Computed values

An O atom (bonded to 1 In, 1 Ga and 1 Zn; 3.15 Å from the defect) at an O vacancy (charge 0; the missing O was bonded to 1 In, 1 Ga and 2 Zn; nearest metals Ga at 1.6 Å, Zn at 1.8 Å, In at 2.2 Å, Zn at 2.6 Å and Ga at 3.5 Å) in low-density amorphous structure of InGaZnO4 at 5.53 grams per cubic centimetre was studied in r²SCAN (remark: such values missed their lab check; a learned potential made the glass), where its ¹⁷O quadrupole coupling C_Q (eQV_zz/h) equals 5.14 MHz and its η_Q equals 0.50.

An O atom (bonded to 1 In, 1 Ga and 2 Zn; 2.65 Å from the defect) at interstitial H (charge -1; as H on metal; nearest metals Ga at 1.6 Å, Zn at 2.0 Å, Ga at 2.6 Å, Ga at 2.9 Å and Ga at 3.0 Å) in amorphous indium gallium zinc oxide with an atomic ratio of In:Ga:Zn = 1:3:2 was studied in HSE06 on r2SCAN geometries (remark: such values missed their lab check; a learned potential made the glass; usually not the lowest form at this charge), where its ¹⁷O quadrupole coupling C_Q (eQV_zz/h) equals -3.33 MHz.

An O atom (bonded to 3 In; to 4 In without the defect; 3.14 Å from the defect) at an O vacancy (charge +2; the missing O was bonded to 3 In; nearest metals In at 2.1 Å, In at 2.1 Å, In at 2.3 Å, In at 3.5 Å and In at 3.6 Å) in amorphous In2O3 was studied in HSE06 on r2SCAN geometries (remark: such values missed their lab check; a learned potential made the glass; includes a lasting rearrangement of the glass), where its ¹⁷O quadrupole coupling C_Q (eQV_zz/h) equals 3.68 MHz.

An O atom (bonded to 3 Ga at 1.85 to 1.97 Å) in amorphous Ga2O3 (defect-free, quenched sample 3) was studied in r²SCAN (remark: such values missed their lab check; a learned potential made the glass), where its ¹⁷O quadrupole coupling C_Q (eQV_zz/h) equals 5.96 MHz and its η_Q equals 0.56.

An O atom (bonded to 1 In, 1 Ga and 2 Zn at 1.96 to 2.26 Å) in amorphous In-Ga-Zn oxide (In:Ga:Zn = 2:2:1) (defect-free, quenched sample 4) was studied in r²SCAN (remark: such values missed their lab check; a learned potential made the glass), where its ¹⁷O quadrupole coupling C_Q (eQV_zz/h) equals 1.45 MHz and its η_Q equals 0.79.

Within LAK on r2SCAN geometries, an O atom (bonded to 3 Ga; 3.77 Å from the defect) at interstitial H (charge -1; as H on metal; nearest metals Ga at 1.7 Å, Ga at 2.0 Å, Ga at 2.2 Å, Ga at 2.7 Å and Ga at 2.9 Å) in amorphous Ga-Zn oxide (Ga:Zn = 5:1) (remark: such values missed their lab check; a learned potential made the glass; usually not the lowest form at this charge) is found to have a ¹⁷O quadrupole coupling C_Q (eQV_zz/h) of 4.95 MHz.

Within r²SCAN, an O atom (bonded to 1 In and 2 Ga; 3.70 Å from the defect) at interstitial H (charge +1; as a hydroxyl; nearest metals Zn at 2.3 Å, Zn at 2.3 Å, In at 2.6 Å, Ga at 2.8 Å and In at 3.0 Å) in amorphous In-Ga-Zn oxide (In:Ga:Zn = 2:1:1) (remark: such values missed their lab check; a learned potential made the glass) is found to have a ¹⁷O quadrupole coupling C_Q (eQV_zz/h) of 5.72 MHz and a η_Q of 0.11.

An O atom (bonded to 4 Zn at 1.94 to 2.12 Å) in amorphous Ga-Zn-O with Ga:Zn = 1:2 (defect-free, quenched sample 1) was studied in r2SCAN with semicore states (remark: such values missed their lab check; a learned potential made the glass), where its ¹⁷O quadrupole coupling C_Q (eQV_zz/h) equals 5.04 MHz.

Within LAK on r2SCAN geometries, an O atom (bonded to 2 In and 1 Ga; 3.34 Å from the defect) at an O vacancy holding one H (charge -1; as H on metal; the missing O was bonded to 2 In and 2 Zn; nearest metals In at 1.3 Å, In at 1.7 Å, In at 2.8 Å, Zn at 3.8 Å and Ga at 3.8 Å) in amorphous In-Ga-Zn oxide (In:Ga:Zn = 3:1:2) (remark: such values missed their lab check; a learned potential made the glass; metals trap two of the electrons, and in HSE06 such forms are almost never as stable as charge +1) is found to have a ¹⁷O quadrupole coupling C_Q (eQV_zz/h) of 4.51 MHz.

An O atom (bonded to 1 Ga and 3 Zn; 3.41 Å from the defect) at an O vacancy (charge 0; the missing O was bonded to 1 Ga and 3 Zn; nearest metals Zn at 1.4 Å, Zn at 1.6 Å, Zn at 2.0 Å, Ga at 2.5 Å and Zn at 2.9 Å) in amorphous indium gallium zinc oxide with an atomic ratio of In:Ga:Zn = 1:3:6 was studied in r²SCAN (remark: such values missed their lab check; a learned potential made the glass), where its ¹⁷O quadrupole coupling C_Q (eQV_zz/h) equals -2.17 MHz and its η_Q equals 0.66.

An O atom (bonded to 3 In; 3.09 Å from the defect) at an O vacancy holding one H (charge +1; as H on metal; the missing O was bonded to 1 In, 1 Ga and 2 Zn; nearest metals Zn at 1.9 Å, Zn at 1.9 Å, In at 2.3 Å, Ga at 2.9 Å and Ga at 3.6 Å) in amorphous indium gallium zinc oxide with an atomic ratio of In:Ga:Zn = 1:1:2 was studied in LAK on r2SCAN geometries (remark: such values missed their lab check; a learned potential made the glass), where its ¹⁷O quadrupole coupling C_Q (eQV_zz/h) equals 2.63 MHz.

An O atom (bonded to 1 In, 1 Ga and 2 Zn at 1.83 to 2.17 Å) in amorphous In-Ga-Zn oxide (In:Ga:Zn = 4:1:1) (defect-free, quenched sample 2) was studied in r2SCAN with semicore states (remark: such values missed their lab check; a learned potential made the glass), where its ¹⁷O quadrupole coupling C_Q (eQV_zz/h) equals -2.48 MHz.

Within HSE06 on r2SCAN geometries, an O atom (bonded to 3 Zn; 3.12 Å from the defect) at interstitial H (charge -1; as a hydroxyl; nearest metals Zn at 2.5 Å, Ga at 2.6 Å, Zn at 2.6 Å, Zn at 2.6 Å and Zn at 2.6 Å) in amorphous Ga-Zn-O with Ga:Zn = 1:1 (remark: such values missed their lab check; a learned potential made the glass; it may ionize in a larger cell; metals trap two of the electrons, and in HSE06 such forms are almost never as stable as charge +1; includes a lasting rearrangement of the glass) is found to have a ¹⁷O quadrupole coupling C_Q (eQV_zz/h) of 5.20 MHz.